trigonal Cd3SeTe2 [P-3m1, no. 164], pressure: 1 GPa / GGA-PBE / volume per atom: 26 Å3/atom
trigonal Cd2Hg2S3Se [P3m1, no. 156], -1% (10-10) biaxial strain / PET-OMat-S (machine-learned potential) / volume per atom: 27 Å3/atom
tetragonal TaRuCoAl [P4mm, no. 99], -0.75% (001) biaxial strain / PET-OMAD-S (machine-learned potential) / volume per atom: 13 Å3/atom
tetragonal ReSO6 [I4/mmm, no. 139], pressure: 7.5 GPa / PET-OMat-S (machine-learned potential) / volume per atom: 11 Å3/atom